DFT results

DFT-PBE gives Ruddlesden–Popper Sr3Ti2O7 (#139) (biaxially strained by +2% in the (001) plane, cell otherwise fixed) an average nearest-neighbor distance of 2.143 Å, a shortest O nearest-neighbour distance of 1.953 Å and a distance from O to its farthest first-shell neighbor of 2.007 Å.

DFT-PBE predicts that beta-Ag8SnSe6 (biaxially strained by +3% in the (001) plane, cell otherwise fixed) has an average nearest-neighbor distance of 2.628 Å, a shortest Se nearest-neighbour distance of 2.565 Å and a distance from Se to its farthest first-shell neighbor of 2.986 Å.

DFT-PBEsol gives HfV2N3 (P-3m1) an average nearest-neighbor distance of 2.095 Å, an a of 3.013 Å, a c of 7.202 Å and a mean distance between the vanadium site and the 6 closest atoms of 2.078 Å.

DFT-r2SCAN gives Ta3Sb2 (R-3m) (on the lattice of V3Sb2) an average nearest-neighbor distance of 2.735 Å and a mean distance between the tantalum site and the 11 closest atoms of 2.784 Å.

PBE+D3(BJ) predicts that GaBNP (P-6m2) (on the lattice of AlBNP) has an average nearest-neighbor distance of 1.823 Å and a mean distance between the gallium site and the 3 closest atoms of 1.823 Å.

DFT-PBEsol gives ordered Hf0.5Zr0.5O2 (#59) (shear strain of +6.75% between the [100] and [001] directions) an average nearest-neighbor distance of 2.057 Å, a shortest Hf nearest-neighbour distance of 2.045 Å and a distance from Hf to its farthest first-shell neighbor of 2.067 Å.

DFT-r2SCAN gives HfMoCN (#156) (biaxially strained by -3.6% in the (0001) plane, cell otherwise fixed) an average nearest-neighbor distance of 2.176 Å, a shortest N nearest-neighbour distance of 2.203 Å and a distance from N to its farthest first-shell neighbor of 2.238 Å.

DFT-PBEsol gives titanium indium carbide (Ti3InC) (#221) (at the lattice parameters of Sc3InC) an average nearest-neighbor distance of 2.440 Å and a mean distance between the titanium site and the 2 closest atoms of 2.253 Å.

DFT-PBE predicts that titanium tin oxide (Ti2Sn3O10) (#65) (shear strain of +1.5% between the [001] and [010] directions) has an average nearest-neighbor distance of 2.002 Å, a shortest Sn nearest-neighbour distance of 2.059 Å and a distance from Sn to its farthest first-shell neighbor of 2.119 Å.

DFT-PBE gives ordered W0.75Mo0.25O3 (#25) (ε = +2.4% along [010], all other strain components zero) an average nearest-neighbor distance of 1.843 Å, a shortest O nearest-neighbour distance of 1.719 Å and a distance from O to its farthest first-shell neighbor of 1.932 Å.

DFT-PBEsol gives PdNiSi2 (Pmn21) (on the lattice of PdNiGe2) an average nearest-neighbor distance of 2.392 Å and a mean distance between the silicon site and the 8 closest atoms of 2.577 Å.

DFT-PBE gives aluminum indium nitride (Al5InN6) (#157) (biaxially strained by +3% in the (0001) plane, cell otherwise fixed) an average nearest-neighbor distance of 1.955 Å, a shortest Al nearest-neighbour distance of 1.918 Å and a distance from Al to its farthest first-shell neighbor of 1.996 Å.

DFT-PBE predicts that BaScInSi2 (Cmmm) (+2.4% biaxial strain in the (001) plane, other dimensions held) has an average nearest-neighbor distance of 2.831 Å, a shortest Sc nearest-neighbour distance of 2.813 Å and a distance from Sc to its farthest first-shell neighbor of 2.890 Å.

DFT-PBEsol predicts that AlB2N2P (#44) (biaxially strained by -3.6% in the (001) plane, cell otherwise fixed) has an average nearest-neighbor distance of 1.574 Å, a shortest Al nearest-neighbour distance of 1.845 Å and a distance from Al to its farthest first-shell neighbor of 1.845 Å.

DFT-PBEsol predicts that a sheet of Sn3SO6 has an average nearest-neighbor distance of 1.856 Å, a distance between the outermost atomic planes of 6.521 Å, an a of 5.524 Å, a lattice parameter b of 6.970 Å and an average distance from the Sn site to its first coordination shell of 2.395 Å.

DFT-PBEsol predicts that manganese cobalt lead germanide (MnCo3PbGe3) (#146) (at the lattice parameters of MnCo3PbSi3) has an average nearest-neighbor distance of 2.354 Å and a mean distance between the germanium site and the 8 closest atoms of 2.514 Å.

DFT-PBEsol gives wurtzite aluminum nitride (at the lattice parameters of GaN) an average nearest-neighbor distance of 1.942 Å and a mean distance between the aluminum site and the 4 closest atoms of 1.948 Å.

DFT-PBE predicts that ordered AlP0.75As0.25 (#8) (biaxially strained by +3.6% in the (001) plane, cell otherwise fixed) has an average nearest-neighbor distance of 2.440 Å, a shortest P nearest-neighbour distance of 2.412 Å and a distance from P to its farthest first-shell neighbor of 2.467 Å.

DFT-r2SCAN gives Mo3NbC3Si (#71) (at the lattice parameters of Ta3NbC3Si) an average nearest-neighbor distance of 2.248 Å and a mean distance between the molybdenum site and the 6 closest atoms of 2.328 Å.

DFT-r2SCAN predicts that RuGa (Pnma) (on the lattice of AuGa) has an average nearest-neighbor distance of 2.616 Å and a mean distance between the ruthenium site and the 10 closest atoms of 2.824 Å.

DFT-PBEsol gives zinc tin sulfide (ZnSnS2) (#166) (at the lattice parameters of ZnGeS2) an average nearest-neighbor distance of 2.539 Å and a mean distance between the tin site and the 6 closest atoms of 2.725 Å.

DFT-PBEsol predicts that the Mn-Fe-Ni compound MnFeNi (#44) (biaxially strained by +2.4% in the (001) plane, cell otherwise fixed) (remark: doubtful) has an average nearest-neighbor distance of 2.405 Å, a shortest Mn nearest-neighbour distance of 2.401 Å and a distance from Mn to its farthest first-shell neighbor of 2.490 Å.

DFT-PBE gives ordered Sc0.5Al0.5N (#156) (ε = +3.6% along [11-20], all other strain components zero) an average nearest-neighbor distance of 1.966 Å, a shortest Sc nearest-neighbour distance of 2.053 Å and a distance from Sc to its farthest first-shell neighbor of 2.188 Å.

DFT-PBE predicts that a 2D sheet of VReSe2S2 (+1% in-plane uniaxial strain perpendicular to the shortest lattice vector, other dimensions fixed) has an average nearest-neighbor distance of 2.404 Å, a distance between the outermost atomic planes of 3.364 Å, a shortest S nearest-neighbour distance of 2.350 Å and a distance from S to its farthest first-shell neighbor of 2.383 Å.

DFT-PBE gives Sr2MnVO6 (P4/mmm) (on the lattice of Ca2MnVO6) an average nearest-neighbor distance of 2.037 Å and a mean distance between the strontium site and the 12 closest atoms of 2.681 Å.

DFT-r2SCAN gives W2GeSi3 (Cm) (+2% uniaxial strain along [001], other dimensions held) an average nearest-neighbor distance of 2.601 Å, a shortest Si nearest-neighbour distance of 2.579 Å and a distance from Si to its farthest first-shell neighbor of 2.705 Å.

DFT-r2SCAN predicts that ordered Hf0.5Ti2.5WC4 (#12) (shear strain of +1.12% between the [010] and [001] directions) has an average nearest-neighbor distance of 2.164 Å, a shortest C nearest-neighbour distance of 2.139 Å and a distance from C to its farthest first-shell neighbor of 2.248 Å.

DFT-PBEsol predicts that rubidium lead oxide (Rb2PbO3) (#63) (at the lattice parameters of Cs2PbO3) has an average nearest-neighbor distance of 2.373 Å and a mean distance between the rubidium site and the 5 closest atoms of 3.061 Å.

DFT-PBEsol gives HfSnGe4Si2O16 (C2/m) (+3% shear strain between [001] and [010]) an average nearest-neighbor distance of 1.862 Å, a shortest Si nearest-neighbour distance of 1.782 Å and a distance from Si to its farthest first-shell neighbor of 1.855 Å.

DFT-PBE predicts that MgGeN2 (R-3m) (+1.6% uniaxial strain along [0001], other dimensions held) has an average nearest-neighbor distance of 2.107 Å, a shortest N nearest-neighbour distance of 2.066 Å and a distance from N to its farthest first-shell neighbor of 2.232 Å.

DFT-PBE gives Sc2Si2O7 (C2/m) (on the lattice of Lu2Si2O7) an average nearest-neighbor distance of 1.753 Å and a mean distance between the scandium site and the 6 closest atoms of 2.205 Å.

DFT-PBE gives ordered Sn0.5Ge0.5OS (#65) (at the lattice parameters of PbGeO2S2) an average nearest-neighbor distance of 2.182 Å and a mean distance between the tin site and the 4 closest atoms of 2.271 Å.